We ran LC-ωPBE-D3(BJ)/SMD//B3LYP-D4 on the aqueous oxidation of the Si-Sb bond of SiF3-SbH2 (a cluster model of antimony-doped silicon) by H2O2 (3 further explicit waters, etchant at 1 mol/L, multistep oxidation) (remark: this method missed its lab check; the change with temperature is unreliable) and found that its log10 of the Eyring rate per bond in s⁻¹ (80 °C, 1 mol/L of etchant) is 0.1.
When the aqueous cleavage of the Si-Si bond of SiH(NH2)2-SiH3 (a cluster model of silicon-rich nitride) by F⁻ (3 further explicit waters, etchant at 1 mol/L, associative path) is calculated with LC-ωPBE-D3(BJ)/SMD//B3LYP-D4 (remark: this method missed its lab check; the change with temperature is unreliable), the log10 of the Eyring rate per bond in s⁻¹ (80 °C, 1 mol/L of etchant) is -0.1.